DFT results

- CsFeCl4 (space group Pnma), neutral Cl interstitial, 24-atom cell: r2SCAN cell spin magnetic moment 19 Bohr magnetons, maximum spin magnetic moment on a single atom 3.890 Bohr magnetons
- wurtz-stannite Ag₂CdGeS₄, Fe_Ag, 1 in 8: PBEsol cell spin magnetic moment 3.074 Bohr magnetons, maximum spin magnetic moment on a single atom 2.651 Bohr magnetons
- SrO2 (space group Cmcm), Y substituting for Sr, 1 in 12: r2SCAN+D3(BJ) cell spin magnetic moment 1 Bohr magnetons, maximum spin magnetic moment on a single atom 0.492 Bohr magnetons
- Ba₂O₆RuSr (space group R3̄, No. 148), N_O, 1 in 24: HSE06 (remark: not the ground state) cell spin magnetic moment 7 Bohr magnetons, maximum spin magnetic moment on a single atom 1.224 Bohr magnetons
- Ruddlesden-Popper Sr2TiO4 (space group I4/mmm), As substituting for O (next to 1 Ti), 1 in 20: mBEEF cell spin magnetic moment 1 Bohr magnetons, maximum spin magnetic moment on a single atom 0.365 Bohr magnetons
- monoclinic silver(I) carbonate, Pt_Ag, 1 in 12: TASK cell spin magnetic moment 1.001 Bohr magnetons, maximum spin magnetic moment on a single atom 0.445 Bohr magnetons
- KMnCl3 (space group P-1), neutral Cl vacancy (site 1 of 3), 30-atom cell: PBEsol cell spin magnetic moment 0.952 Bohr magnetons, maximum spin magnetic moment on a single atom 4.138 Bohr magnetons
- AlInTe₄Zn (space group I4̄, No. 82), Pb_Al, 1 in 5: LDA cell spin magnetic moment 0.988 Bohr magnetons, maximum spin magnetic moment on a single atom 0.205 Bohr magnetons
- KAuCl2 (space group P63/mmc), Te substituting for Cl, 1 in 16: revTPSS cell spin magnetic moment 1 Bohr magnetons, maximum spin magnetic moment on a single atom 0.397 Bohr magnetons
- CoCu₂Ni (space group P3m1, No. 156), neutral V_Ni, 36-atom cell: r2SCAN (remark: doubtful) cell spin magnetic moment 21.97 Bohr magnetons
- Mo₂S₃Se₃W (space group P3m1, No. 156), neutral V_Mo (next to 3 S and 3 Se), 36-atom cell: rVV10 (remark: doubtful: the moment doesn't fit the electron count, so bands are partly filled on this k-mesh) cell spin magnetic moment 1.439 Bohr magnetons, maximum spin magnetic moment on a single atom 0.210 Bohr magnetons
- CaCr₂Se₄ (space group P2/m, No. 10), Br_Se (4-fold site), 1 in 16: TASK cell spin magnetic moment 25 Bohr magnetons, maximum spin magnetic moment on a single atom 3.436 Bohr magnetons
- CsCrSe2 (space group R-3m), neutral Cs vacancy, 52-atom cell: r2SCAN+rVV10 cell spin magnetic moment 38 Bohr magnetons, maximum spin magnetic moment on a single atom 3.181 Bohr magnetons
- As₃GaIn₄Sb₂ (space group Cm, No. 8), neutral V_Sb (next to 1 Ga and 3 In), 30-atom cell: r2SCAN+D3(BJ)-ATM (remark: doubtful: the moment doesn't fit the electron count, so bands are partly filled on this k-mesh) cell spin magnetic moment 0.857 Bohr magnetons, maximum spin magnetic moment on a single atom 0.085 Bohr magnetons
- HgC₄N₂H₄Br₂ (space group C2/m, No. 12), neutral V_C, 26-atom cell: rVV10 (remark: doubtful: the cell's symmetry or starting geometry may have kept it from a lower structure) cell spin magnetic moment 2 Bohr magnetons
- HfV2MoO6 (space group R3), Ta substituting for V (site 1 of 2), 1 in 8: r2SCAN-L (remark: doubtful) cell spin magnetic moment 8 Bohr magnetons, maximum spin magnetic moment on a single atom 2.241 Bohr magnetons